Cmcm Ta3N5(001) on Fd-3m Si(111) / r2SCAN+rVV10 with HSE06 band edges / VBO (Ta3N5 − Si): -1.16 eV / CBO (Ta3N5 − Si): -0.04 eV
tetragonal ZnSnP2(100)/cubic GaAs(100), lattice match 2 / r2SCAN+rVV10 (remark: not checked against measurements) / VBO (ZnSnP2 − GaAs): -0.23 eV / CBO (ZnSnP2 − GaAs): 0.13 eV [observed: the interface of GaAs with ZnSnP2: valence band offset = 0.13 eV (in size, staggered gaps), conduction band offset = 0.03 eV (GaAs's edge is the higher, staggered gaps)]
orthorhombic ScAlO3(110)/trigonal SrMg2Sb2(10-11) / r2SCAN+rVV10 with HSE06 band edges / VBO (ScAlO3 − SrMg2Sb2): -4.05 eV / CBO (ScAlO3 − SrMg2Sb2): 1.19 eV
tetragonal Tb2O2Te(101)/cubic CeO2(111) / r2SCAN+rVV10 with HSE06 band edges (remark: 4f levels left out) / VBO (Tb2O2Te − CeO2): 2.65 eV / CBO (Tb2O2Te − CeO2): 0.94 eV
tetragonal CdGeAs2(100)/tetragonal AlInAs2(001) [zincblende (100)], lattice match 4 / r2SCAN+rVV10 with dielectric-dependent hybrid r2SCAN band edges (remark: not checked against measurements) / VBO (CdGeAs2 − AlInAs2): 0.28 eV / CBO (CdGeAs2 − AlInAs2): -0.85 eV
orthorhombic BaCu2Se2(001)/orthorhombic AlGaN2(010) [wurtzite (10-10)] / r2SCAN+rVV10 with HSE06 band edges / VBO (BaCu2Se2 − AlGaN2): 1.36 eV / CBO (BaCu2Se2 − AlGaN2): -1.34 eV
cubic In2O3(110)/rhombohedral RhF3(10-14) / r2SCAN+rVV10 with HSE06 band edges / VBO (In2O3 − RhF3): -0.38 eV / CBO (In2O3 − RhF3): -0.98 eV
P63/mmc InGaO3(11-20) on Pbca PdSe2(001) / r2SCAN+rVV10 with HSE06 band edges / VBO (InGaO3 − PdSe2): -1.68 eV
Ia-3 AgSbF6(110) on R-3m Ba3V2O8(01-12) / r2SCAN+rVV10 with HSE06 band edges / VBO (AgSbF6 − Ba3V2O8): -0.65 eV / CBO (AgSbF6 − Ba3V2O8): -2.66 eV
trigonal SrMg2Sb2(0001)/orthorhombic MoO3(100) / r2SCAN+rVV10 with HSE06 band edges / VBO (SrMg2Sb2 − MoO3): 3.02 eV / CBO (SrMg2Sb2 − MoO3): 1.11 eV
orthorhombic YScO3(100)/orthorhombic HfGeTe4(010) / r2SCAN+rVV10 with HSE06 band edges / VBO (YScO3 − HfGeTe4): -2.74 eV / CBO (YScO3 − HfGeTe4): 2.91 eV
orthorhombic LaOS(111)/orthorhombic BaBr2(001) / r2SCAN+rVV10 with HSE06 band edges / VBO (LaOS − BaBr2): 2.06 eV / CBO (LaOS − BaBr2): -0.62 eV